DFT results

DFT (PBEsol) gives tetragonal ordered Hf0.5Ti0.5O2 (I-4m2) (+3% [001] uniaxial strain, lateral dimensions fixed) a lowest zone-center optical phonon frequency (negative if imaginary) of -123.4 cm^-1, an orientationally averaged electronic relative permittivity εr,∞ of 5.415, a directionally averaged long-wavelength refractive index of 2.327 and a refractive index difference ne − no of -0.139. Experiment gives Hf0.5Ti0.5O2 (orthorhombic, Pbcn) a refractive index of 2.2 (film, at 550 nm, annealed, XPS Hf:Ti 0.38:0.62).